DFT results

According to harmonic transition-state theory on rev-vdW-DF2, cleavage of fluorine from surface-bound SiFI2, with SiI2 and F both staying adsorbed, on CoSi2(111) terminated by silicon (remark: this method missed its lab check on barriers) has a log10 of the rate constant of the forward reaction in s⁻¹ at 200 °C of 7.5, a log10 of the rate constant of the forward reaction in s⁻¹ at 300 °C of 8.4, a log10 of the rate constant of the forward reaction in s⁻¹ at 400 °C of 9.0 and a common logarithm of the rate constant of the back reaction in s⁻¹ per site, at 300 °C and unit coverages of 9.8.